First-principles data

- Zr2TaIr in Cmmm: DFT (r2SCAN) cell parameter a 4.677 Å, unit cell dimension b 4.682 Å, c lattice constant 6.944 Å, mass density 12.13 g cm⁻³, avg. NN distance rNN 2.883 Å, Ir–neighbour distance averaged over the 8 closest atoms 2.852 Å
- LaCoP (lanthanum cobalt phosphide) in I41md, (001) biaxial strain, ε = +1.6%: hybrid DFT (HSE06) theoretical bandgap 0.00 eV
- V2PtS2Se4 in P3m1: rVV10 C13 29.65 GPa, C33 40.33 GPa, C44 17.11 GPa, largest on-site spin moment 1.229 μ_B, Poisson's ratio (Voigt–Reuss–Hill average) 0.301
- Sc2InAlN4 (scandium indium aluminum nitride) in Pm: MACE-MPA-0 (machine-learned potential) (remark: without LO-TO splitting) highest phonon wavenumber at q = 0 (without LO–TO splitting) 603 cm^-1